Calculated properties

| Crystal | Symmetry | System | Theory | avg. 1NN radial relaxation around the defect (+ outward, − inward) [angstrom] | Maximum host-atom displacement [angstrom] |
|---|---|---|---|---|---|
| SnRb₂O₂ | P2₁2₁2₁ | neutral missing oxygen atom (4-fold site), 40-atom cell | GGA-PBE | -0.160 | 0.260 |
| InGaPAs | P3m1 | neutral In-on-Ga antisite (next to 1 As and 3 P), 32-atom cell | GGA-PBEsol | 0.120 | 0.163 |